{"compound": "PbSi4", "space_group": "Imm2", "method": "MGGAC", "theoretical lowest direct bandgap [eV]": 0.230}
{"compound": "Hf2PtSi2", "space_group": "Immm", "method": "OFR2", "ΔEf [eV atom⁻¹]": -0.95}
{"compound": "XeF2", "space_group": "I4/mmm", "system": "at 8 GPa", "method": "LDA", "volume [Å3/atom]": 15.3}
{"compound": "Fe2Pt", "space_group": "C2/m", "system": "under 6 GPa", "method": "MGGAC", "mean density of states in a window of roughly ±0.2 eV centred on EF [states/eV per atom]": 0.627, "spin polarisation in the vicinity of the Fermi level [%]": -58.23, "largest local spin magnetic moment μ_spin [μB]": 3.072}
{"compound": "Ti2WAl2", "space_group": "C2/m", "system": "+2.4% (001) biaxial strain", "method": "PET-OMat-S (machine-learned potential)", "E(ε) − E(0) [meV/atom]": 14.66, "average in-plane stress (tensile positive) [GPa]": 5.827}
{"compound": "Sr2MgS3", "space_group": "P-3m1", "method": "r2SCAN", "CBM effective mass [m₀]": 0.44}
{"compound": "MnTiVO4", "space_group": "Cm", "method": "N12", "remark": "not the ground state; doubtful: it includes the strain energy of another functional's geometry", "ΔEf [eV atom⁻¹]": -2.06}
{"compound": "WAg12", "space_group": "Im-3", "method": "PBEsol", "ΔEf [eV atom⁻¹]": 0.33}
{"compound": "LiCuZnHfS4", "space_group": "P222", "system": "-2% uniaxial strain parallel to [010]", "method": "PET-MAD-S 1.6 (machine-learned potential)", "volume [Å3/atom]": 20.3}
{"compound": "Ga2Sc4N3P3", "space_group": "P3m1", "method": "r2SCAN", "ΔEf [eV atom⁻¹]": -1.04}
{"compound": "Fe3Co6Ni2Pd4", "space_group": "P1", "method": "HSEsol", "remark": "doubtful: it includes the strain energy of another functional's geometry", "energy measured from that of the Cm ordering with an unlike-pair fraction of 67% [meV/atom]": -7.777}
{"compound": "C6H10Cl4N4Pt", "space_group": "P-1", "method": "rVV10", "remark": "doubtful", "hole conductivity effective mass (directional harmonic mean) [m₀]": 4.788}